Simulation summary

Crystal	Symmetry	Theory	Electron effective mass [m_e]
LuSbO4	I41/amd	DFT-PBEsol	0.32
strontium bismuth oxide (SrBiO₃)	P2₁/c	DFT-PBEsol	0.38